DFT results

Formula	Space group	Case	Method	Remark	Result
(100)-oriented AgNaN2O4 surface	Fdd2, no. 43	5.8 Å thick layer	DFT-PBEsol	doubtful: the cells may differ in a second way, such as a distortion that only some of them made, so their differences needn't come from the stated change	conduction band minimum below the vacuum level 3.7 eV
tetragonal Cu$_{2}$GaGeLa(100) slab	No. 129	film 8.4 angstroms in thickness	mBEEF	doubtful: it includes the strain energy of another functional's geometry	γ$_{surf}$ 1.3 J/m2
hexagonal C$_{2}$Nb$_{4}$SnZn	No. 187	point defect Li$_\text{Zn}$, 1/4 substitution	r2SCAN+D3(BJ)-ATM+SOC	doubtful: it includes the strain energy of another functional's geometry	substitutional energy 1.1 eV
tetragonal Al$_{2}$TiV(110) slab	No. 123	film 3.8 angstroms in thickness	DFT-PBEsol	-	vacuum work function 4.2 eV
hexagonal Co$_{4}$FePt(10-10) slab	No. 191	film 13.8 angstroms in thickness	DFT-PBEsol	-	calculated E$_{g}$ 0.0 eV
Pb3Sn2SSe4	I4/mmm	(100) surface, 4.2 Å film	DFT-HSE06	-	IP 5.1 eV
orthorhombic As$_{10}$In$_{11}$Sb$_{2}$Zn	No. 42	-	DFT-r2SCAN	doubtful	largest single-site spin moment (m$_{max}$) 0.057 μ_B
hexagonal BFe$_{6}$Ge$_{2}$	No. 189	-	DFT-HSE06	-	electronic density of states near the Fermi level (within about 0.4 eV) 0.328 states/eV per atom; spin polarization near the Fermi level -25.39 %; largest single-site spin moment (m$_{max}$) 2.863 μ_B
delta-Pd2Al3	P-3m1	In substituting for Pd, 1 in 18	DFT (LDA)	-	electronic density of states near the Fermi level (within about 0.4 eV) 0.225 states/eV per atom
Cs2NaTiBr6	Fm-3m	(110) surface, 15.4 Å film	DFT-r2SCAN	-	largest single-site spin moment (m$_{max}$) 0.921 μ_B
MgHg3Zn2Te6	P3m1	Ga substituting for Hg (site 1 of 3), 1 in 9	DFT-r2SCAN	doubtful	substitutional energy 0.2 eV
cubic Pt$_{3}$Yb(111) slab	No. 221	film 4.7 angstroms in thickness	DFT-r2SCAN	-	film thickness measured between the outermost atomic centers 3.047 Å
monoclinic Cu$_{2}$InPd$_{8}$(100) slab	No. 12	film 13.2 angstroms in thickness	SevenNet-0 (machine-learned potential)	-	γ$_{surf}$ 1.5 J/m2
ReW2S5Se	Cm, no. 8	nanosheet, thickness of 2 layers	DFT (LDA)	-	electronic density of states near the Fermi level (within about 0.2 eV) 0.439 states/eV per atom
Sc8RuCu2	P-1	neutral Sc interstitial, 33-atom cell	DFT-r2SCAN	-	electronic density of states near the Fermi level (within about 0.4 eV) 0.769 states/eV per atom
orthorhombic PdTa$_{2}$	No. 69	-	DFT-r2SCAN	-	electronic density of states near the Fermi level (within about 0.4 eV) 0.747 states/eV per atom
monoclinic Al$_{6}$Mo$_{2}$ScTi$_{7}$	No. 5	-	DFT-PBEsol	-	average distance from Sc to its 14 nearest neighbors 2.965 Å; average distance from Ti to its 14 nearest neighbors 2.927 Å
monoclinic CGe$_{5}$Si$_{6}$	No. 5	-	DFT-r2SCAN	-	ΔH$_{f}$ 0.1 eV/atom
FrK2AgAu2Bi2	C2/m	-	DFT-HSE06	-	ΔH$_{f}$ -0.4 eV/atom
hexagonal CSbTi$_{2}$(10-10) slab	No. 194	film 8.3 angstroms in thickness	DFT-HSE06	-	electronic density of states near the Fermi level (within about 0.2 eV) 0.653 states/eV per atom
RbAuSeS2	C2/c	-	r2SCAN+D4	-	atomic volume 28 Å^3/atom
hexagonal Ag$_{6}$BiMg	No. 187	point defect Bi$_\text{Ag}^{×}$ (site 2 of 2), 24 atoms/cell	DFT-r2SCAN	-	average outward displacement of the defect's nearest neighbors 0.096 Å; largest atomic shift in the host crystal 0.187 Å
orthorhombic SnZr$_{2}$(100) slab	No. 62	film 8.9 angstroms in thickness	HISS	doubtful: it includes the strain energy of another functional's geometry	γ$_{surf}$ 1.8 J/m2
trigonal CoIrLaO$_{6}$	No. 149	point defect Va$_\text{O}^{×}$, supercell size: 27 atoms, reference: pure elements	DFT-r2SCAN	-	energy of formation 3.0 eV